With DFT (PBEsol), we obtain for SrTaNO₂ [Pmc2₁] (-1% uniaxial strain along [010]) a volume per atom of 13 Å³ per atom. With DFT (PBEsol), we obtain for MnCo₃Fe₂Ni₂ [P4̄m2] (on the lattice of MnCo3Pt2Ni2) an electronic density of states near the Fermi level (within about 0.2 eV) of 1.064 states/eV per atom, an electron spin polarization in an energy window around EF of -55.71 %, a max. atomic spin moment ms of 3.291 μB, a MAE density (easy axis if positive) of -0.557 MJ/m³ and a mL (most magnetic element) of 0.009 μB. Calculations on C₁₈H₁₀Cl₂N₂O₄ [P2₁/c] (at 3 GPa) with rVV10 yield a min. optical phonon freq. at Γ (imag. as negative) of 49.55 cm⁻¹. Calculations on CrRu₂Rh₆ [C2/m] with r2SCAN+rVV10 yield an electronic density of states near the Fermi level (within about 0.2 eV) of 1.046 states/eV per atom. Calculations on Li₂Ga₂SiS₆ [Cc] (on the lattice of Li2In2SiS6) with hybrid DFT (HSE06) yield a bulk modulus B0 of 23 GPa. With DFT (PBEsol), we obtain for LuCuBi₂ [P4/nmm] a volume per atom of 23 Å³ per atom. With PET-OMAD-S (machine-learned potential), we obtain for Ga₆P₄SbAs [C222] a VRH shear modulus G of 40.25 GPa, a Hill-averaged Young's modulus of 101.5 GPa, a νH of 0.262, a calculated Vickers hardness (empirical relation) of 6.078 GPa, a longitudinal wave speed cL in a polycrystal of 5.151 km s⁻¹ and a vt (polycrystal) of 2.927 km s⁻¹. Calculations on C₁₀H₆Se₂ [P1̄] (+2% biaxial strain in the (001) plane) with HSE06+D3 yield a calculated energy band gap of 3.2 eV. Calculations on Pt₃AgCu₄ [Pmm2] (-1% uniaxial strain along [010]) with DFT (PBEsol) yield a calculated energy band gap of 0.0 eV. Calculations on FeSbO₄ (ferric antimonate) [I4₁md] (+2.4% biaxial strain in the (001) plane) with hybrid DFT (HSE06) yield an a-axis length of 6.700 angstrom, a c of 6.070 angstrom, a crystallographic density Dx of 5.888 g/cm^3, a mean NN distance of 1.970 angstrom, a shortest Fe–neighbor distance in the first coordination shell of 1.977 angstrom and a maximum distance from Fe to its first-shell neighbors of 2.067 angstrom. In experiments on unstrained FeSbO4 (rutile, P42/mnm), the density is 6 g/cm³ (powder). With hybrid DFT (HSE06), we obtain for ZrSeTe [I2₁2₁2₁] (-0.5% uniaxial strain along [010]) a maximum distance from Se to its first-shell neighbors of 2.529 angstrom and an average strain perpendicular to the loading direction of 0.102 %. Calculations on Cu₃TeS₃F [R3m] with SevenNet-l3i5 (machine-learned potential) (remark: without LO-TO splitting) yield a highest Γ-point phonon frequency of 334 cm⁻¹. Calculations on Mn2NiMg3 [P4/mmm] with MACE-MPA-0 (machine-learned potential) (remark: without LO-TO splitting) yield a highest Γ-point phonon frequency of 241 cm⁻¹. Calculations on ScBr₂I [C2/m] (+2.4% biaxial strain in the (001) plane, other dimensions held) with HSE06+D3 yield a mean NN distance of 2.723 angstrom, a shortest I–neighbor distance in the first coordination shell of 2.897 angstrom and a maximum distance from I to its first-shell neighbors of 2.897 angstrom. With PBEsol+D3, we obtain for NaClF [I4/mmm] a volume per atom of 17 Å³ per atom. With DFT (r2SCAN), we obtain for MgSn₂O₃ [P3m1] a volume per atom of 19 Å³ per atom.